| Formula | Symmetry | Case | Functional | Electron work function [eV] |
|---|---|---|---|---|
| Sc₆AlB₈O₃ | P3̄m1 | (0001) slab | DFT (r2SCAN) | 4.70 |